DFT results

compound	case	method	remark	log10 of the forward rate constant in s⁻¹ (200 °C)	log10 of the forward rate constant in s⁻¹ (300 °C)	log10 of the forward rate constant in s⁻¹ (400 °C)
reaction Sc(Me-amd)Cp2* → Sc(Me-amd)(Cp)* + (Cp)* on Al/Sc-terminated Al3Sc(111) precovered with 2.5 CH3CH(CH2)CH3 per nm²	2.03 nm² cell, Me-amd: N,N'-dimethylacetamidinate	harmonic transition-state theory on rev-vdW-DF2	this method missed its lab check on clean surfaces' barriers; the barrier may be far too high, as the path may not begin at the reactant's lowest pose; the barrier may be far too high, as the top wasn't joined to the reactant; no saddle, as the path falls straight to the products; may be too fast, as any rise to the separated fragments isn't counted	-2.0	0.5	2.3